Computed values

[DFT-PBEsol] Au6SrSi(10-10) in R-3m, 3.9 Å slab: calculated band-gap energy = 0.00 eV
[DFT (r2SCAN)] GaZnAg, (11-20)-oriented film, t ≈ 9 Å, outermost Ag atoms replaced with Cu (remark: doubtful): density of states within about 0.2 eV of the Fermi energy = 0.285 states/eV per atom
[DFT-PBEsol] ZnPtBa in P63/mmc, Zn_Pt^× center, supercell of 36 atoms: density of states within about 0.4 eV of the Fermi energy = 0.480 states/eV per atom
[r2SCAN+D3(BJ)] ordered W0.4Mo0.6S2 in Cm: atomic volume = 17.9 Å^3/atom
[DFT-PBEsol] InSc2Y3N6 in Cmmm (remark: without LO-TO splitting): maximum zone-center phonon frequency (no LO-TO splitting) = 544 cm⁻¹
[DFT (r2SCAN)] Ga2InTi5 in I4/mcm: lattice constant a = 6.915 angstrom, length of lattice vector c = 11.53 angstrom
[hybrid DFT (HSE06)] Ge7Si in Pm, P substituting for Ge (site 7 of 7), 1 in 28: substitution energy E_sub = 0.70 eV
[DFT-PBEsol] ZnCd5SnO8 in Immm: ΔEf = -1.24 eV atom⁻¹
[HSE12s] Ti3TaNb2Ru6 in P-3m1, neutral Ti vacancy (site 2 of 2), 36-atom cell: density of states within about 0.4 eV of the Fermi energy = 0.375 states/eV per atom
[SevenNet-l3i5 (machine-learned potential)] ordered Sn0.5Ge0.5Te0.125S0.125Se0.75 in Pm: elastic-constant Debye temperature TD = 167.5 K
[hybrid DFT (HSE06)] SnInMg14 in P4/mmm, V_Mg^× center (site 1 of 5), supercell of 32 atoms (remark: doubtful): density of states within about 0.4 eV of the Fermi energy = 0.335 states/eV per atom
[HSE06+D3] ZrSn3S8 in P3m1, Pb substituting for Sn (site 3 of 3), 16.7% Pb: lattice constant a = 3.667 angstrom, length of lattice vector c = 24.37 angstrom, average distance from the dopant site to its 6 nearest neighbors = 2.624 angstrom, relative change in mean atomic volume = 0.752 %